According to GGA-PBEsol, Heusler ScCu2In (space group Fm-3m) (r2SCAN structure) has a ⟨vF⟩ of 6.47 ×10⁵ m/s.
At the HSE level, Pt5SiSb (space group #123) (r2SCAN-optimized geometry) shows a ⟨vF⟩ of 5.86 ×10⁵ m/s.
At the GGA-PBEsol level, Na3B20 (space group #65) (structure optimized with r2SCAN, axes chosen so that b > a > c) shows a ⟨vF⟩ of 6.42 ×10⁵ m/s.
At the HSE level, ZrCuSiP (space group P4/nmm) (r2SCAN structure) shows a ⟨vF⟩ of 8.08 ×10⁵ m/s.
At the r2SCAN + SOC level, LiPdAl2 (space group Fm-3m) (r2SCAN structure) shows a ⟨vF⟩ of 11.5 ×10⁵ m/s.
At the LAK level, SrNi2P4 (space group Fddd) (r2SCAN structure, axes a < b < c) shows a ⟨vF⟩ of 3.99 ×10⁵ m/s.
According to LAK, β-Ta2H (space group #21) (r2SCAN-relaxed structure, a < b < c) has a ⟨vF⟩ of 6.66 ×10⁵ m/s.
At the LAK level, VYB4 (space group #55) (structure optimized with r2SCAN, axes chosen so that b > a > c) shows a ⟨vF⟩ of 3.07 ×10⁵ m/s.
According to HSE, C14 Laves phase Pb2K (r2SCAN-optimized geometry) has a ⟨vF⟩ of 9.14 ×10⁵ m/s.
According to r2SCAN + SOC, Hg2Sr (space group #191) (r2SCAN-optimized geometry) (remark: the lattice has imaginary phonons at 295 K in one or more functionals) has a ⟨vF⟩ of 6.97 ×10⁵ m/s.
At the r²SCAN level, YCBr (space group #12) (after r2SCAN structural relaxation, unit cell with b < a < c) (remark: without dispersion, so weakly bound layers or chains may lie too far apart) shows a ⟨vF⟩ of 7.29 ×10⁵ m/s.
At the r²SCAN level, Ga2Cd2Sr (space group #139) (r2SCAN-optimized geometry) shows a ⟨vF⟩ of 9.70 ×10⁵ m/s.
According to GGA-PBEsol, ScOs2 (space group P63/mmc) (r2SCAN structure) has a ⟨vF⟩ of 3.51 ×10⁵ m/s.
According to r²SCAN, Rh3La2Si5 (space group #72) (structure optimized with r2SCAN, axes chosen so that b > a > c) has a ⟨vF⟩ of 3.37 ×10⁵ m/s.
At the LAK level, Ru2LaAs2 (space group #139) (r2SCAN-optimized geometry) shows a ⟨vF⟩ of 5.65 ×10⁵ m/s.
At the HSE level, AuCu3-type Tl3Y (r2SCAN-optimized geometry) shows a ⟨vF⟩ of 11.0 ×10⁵ m/s.